Crystal  Space group  System  Functional  Remark  Result
AlGa7P4As4  R3m, #160  -  hybrid DFT (HSE06)  -  calculated widest band gap in the vicinity of the Fermi level 1.963 eV; calculated gap between the highest occupied and lowest unoccupied levels 1.963 eV
Nb2Ti2CN3 (110) surface  P4/mmm, #123  10.8 Å slab  SOGGA  -  vacuum work function 3.13 eV
ZnTl2SiTe4 (100) surface  I-42m, #121  12.5 Å slab  DFT (LDA)  doubtful: it includes the strain energy of another functional's geometry  surface energy γ 0.26 J m⁻²
In2Mg (001) surface  C2/c, #15  6.9 Å slab  hybrid DFT (HSE06)  -  calculated energy band gap 0.00 eV